First-principles data

1. the reaction N(CH3)2* → CH3NCH2* + H* on Si-terminated tetragonal MoSi2(112) precovered with 1.6 N(CH3)2 per nm², 1.24 nm² cell: rev-vdW-DF2 (remark: not checked against measurements) reaction energy E_rxn, non-interacting separate adsorbates 0.33 eV
2. amorphous Si₃N₄, surface groups: 4.3 NH₂/nm² + 4.3 NH/nm², reaction [C7H5O2]* + MoO2Cl2 → Cl* + [C7H5O2]MoO2Cl at a full inhibitor layer of benzoic acid (bound by PhCOOH + NH2* → C7H5O2* + NH3; 4.3 per nm²), less one molecule per cell,, 1.16 nm² of surface per supercell: r2SCAN+rVV10 (remark: not checked against measurements; its edge-sharing tetrahedra may be unusually reactive; one patch of a glass that a learned potential made; the slab has a lower form) reaction energy from the separated reactants to the separated products 0.54 eV
3. reaction SiH3Cl* → SiH2Cl* + H* on Si-terminated CoSi2(111) precovered with 5.4 SiCl per nm², slab area 1.12 × 10⁻¹⁴ cm² per cell: rev-vdW-DF2 (remark: not checked against measurements) reaction energy E_rxn, non-interacting separate adsorbates -0.61 eV
4. dissociation of adsorbed CO into adsorbed C and O atoms on Mo(110) with 7.1 preadsorbed CO per nm², slab area 1.12 × 10⁻¹⁴ cm² per cell: RPBE//rev-vdW-DF2 (remark: not checked against measurements; the layer rearranges into a higher form than its reference, and a lower one may exist) reaction energy E_rxn, non-interacting separate adsorbates -1.07 eV
5. ligand-loss step on Al/Ni-terminated NiAl(110) (Ni(CH₃N(CH₃)CH₂CHN(CH₃)CH₃)Cl₂* → NiCl₂* + CH₃N(CH₃)CH₂CHN(CH₃)CH₃*): rev-vdW-DF2 (remark: this method puts whole depositions too far uphill) reaction energy E_rxn, non-interacting separate adsorbates -0.13 eV
6. the reaction CH3CH(CH2)OH* → CH3C(CH2)OH* + H* on Co(0001): rev-vdW-DF2 (remark: not checked against measurements) reaction energy E_rxn, non-interacting separate adsorbates -0.45 eV
7. bond scission of adsorbed CH₃CH₂CH₂C that gives CH₂CH₂CH₂C* and H* on iridium (211): rev-vdW-DF2 (remark: not checked against measurements) reaction energy E_rxn, non-interacting separate adsorbates -0.67 eV
8. dissociation of adsorbed CHCCHCHC to adsorbed CHCCH and CHC on N-terminated ε-TaN(101̄1): rev-vdW-DF2 (remark: not checked against measurements) reaction energy E_rxn, non-interacting separate adsorbates -0.33 eV
9. the reaction Al(C2H5)(acac)* → Al(acac)* + C2H5* on Al/Rh-terminated RhAl(110), acac: acetylacetonate: optB88-vdW//rev-vdW-DF2 (remark: this method puts whole depositions too far uphill) reaction energy E_rxn, non-interacting separate adsorbates 0.30 eV
10. surface decomposition of CH₂NH* to CH₂N* + H* on the Al termination of RuAl(100): rev-vdW-DF2 (remark: not checked against measurements) reaction energy E_rxn, non-interacting separate adsorbates 0.29 eV
11. surface decomposition of Al(CH₃)₂Br* to Al(CH₃)₂* + Br* on the Al termination of Al₃Ta(110): optB88-vdW//rev-vdW-DF2 (remark: this method puts whole depositions too far uphill) reaction energy E_rxn, non-interacting separate adsorbates 0.33 eV
12. non-crystalline SiCN hydrogenated to 39 at.% H (cell formula Si₃₆N₂₂C₂₈H₅₄), reaction Si-C + HBr → Si-Br + H-C of one molecule with one Si-C bond, at one 1.89 Å bond picked for a low transition state, with the attacked Si bonded to 1 H, 2 N and 1 C, and the leaving C to 1 H and 3 Si at angles of 99°, 112° and 124° to the bond: rev-vdW-DF2 on r2SCAN+rVV10 geometries (remark: the same calculation in r2SCAN+rVV10 missed its lab check on reaction energies; the glass is a bond-switching model) energy change on reaction, starting from the free gas and the gas-free glass (negative when favoured) -0.65 eV
13. surface reaction CNH(ads) → NH(ads) + C(ads) on Si-terminated MnP-type RhSi(011) (indexed with b < a < c): rev-vdW-DF2 (remark: not checked against measurements) reaction energy E_rxn, non-interacting separate adsorbates 1.35 eV
14. surface reaction CHNH(a) → CH(a) + NH(a) over Ni-terminated Ni₂Si(100) (δ phase, axes b < a < c): r2SCAN+rVV10//rev-vdW-DF2 (remark: not checked against measurements) reaction energy E_rxn, non-interacting separate adsorbates 0.35 eV
15. Ru(PF₂)(PF₃)(ads) → Ru(PF₃)(ads) + PF₂(ads) on Ru(0001): r2SCAN+rVV10//rev-vdW-DF2 (remark: this method puts whole depositions too far uphill; a bond is so stretched that an adsorbate may be little more than its pieces; a ligand is bound by another atom than usual) reaction energy E_rxn, non-interacting separate adsorbates -0.03 eV
16. amorphous SiO₂ with 4.1×10¹⁴ OH/cm², reaction O-H* + Hf(OiPr)4 → O-Hf(OiPr)3* + iPrOH (Hf(OiPr)4 = tetraisopropoxohafnium) at a full inhibitor layer of acetic acid (bound by AcOH + OH* → C2H3O2* + H2O; 3.4 per nm²), 1.45 nm² of surface per supercell: rev-vdW-DF2//r2SCAN+rVV10 (remark: not checked against measurements; one patch of a glass that a learned potential made; the separated products may be too high; the slab has a lower form) reaction energy from the separated reactants to the separated products -0.50 eV
17. bond scission of adsorbed CH₃C(C)CH₃ that gives CH₃C(C)CH₂* and H* on nickel (111): RPBE//rev-vdW-DF2 (remark: not checked against measurements) reaction energy E_rxn, non-interacting separate adsorbates 0.45 eV
18. bare W(110), reaction SiMe3(NHSiMe3) → hmds* + H* (by N-H scission; SiMe3(NHSiMe3) = hexamethyldisilazane), 1.13 nm² cell: RPBE//r2SCAN+rVV10 (remark: not checked against measurements) annealed-surface reaction energy, separated reactants to adsorbed products 0.81 eV
19. CH₃CHCHC* → CH₂CHCHC* + H* on Si-terminated TiSi(210) (b < c < a): r2SCAN+rVV10//rev-vdW-DF2 (remark: not checked against measurements) reaction energy E_rxn, non-interacting separate adsorbates 0.46 eV
20. amorphous MoO3 with 4.1 OH per nm² (a model of molybdenum's native oxide), carrying the product of O-H* + MoO2Cl2 → O-MoO2Cl* + HCl, reaction MoO2Cl* + H2 → MoHO2* + HCl, 1.46 nm² of surface per supercell: HSE06-D3(BJ)//r2SCAN+rVV10 (remark: not checked against measurements; one patch of a glass that a learned potential made; the precursor's own reaction is doubtful) ΔE, separated reactants → adsorbed products 0.84 eV, reaction energy from the separated reactants to the separated products 1.14 eV, ΔE_rxn (separated reactants → separated products, surface annealed) 1.01 eV, energy required to desorb the gaseous product 0.31 eV
21. clean Si(001)-2×1, reaction SiHCl(g) → SiHCl* (addition to dangling bonds; the Si atom bridges the two sites) at the two atoms of one dimer (bare Si and bare Si), 2.36 nm² cell: rev-vdW-DF2//r2SCAN+rVV10 (remark: not checked against measurements) product energy referenced to the separated reactants -2.78 eV
22. reaction Rh(EtCp)(chd)* + O* → Rh(chd)* + cyclo[C(CH2CH3)(O)CHCHCHCH]* on Rh(211), chd: 1,3-cyclohexadiene: RPBE//rev-vdW-DF2 (remark: this method puts whole depositions too far uphill) reaction energy E_rxn, non-interacting separate adsorbates -0.86 eV
23. reaction Al(CH3CH(CH2)CH3)2(Cp)* → Al(CH3CH(CH2)CH3)2* + (Cp)* on Al-terminated θ-CuAl2(001): optB88-vdW//rev-vdW-DF2 (remark: this method puts whole depositions too far uphill) reaction energy E_rxn, non-interacting separate adsorbates -0.34 eV
24. adsorbed Si₃H₈ + adsorbed I → adsorbed SiH₃SiH₂SiH₂ + adsorbed HI on Si-terminated TaSi₂(101̄2): rev-vdW-DF2 (remark: not checked against measurements; the surface itself rearranges) reaction energy E_rxn, non-interacting separate adsorbates 0.67 eV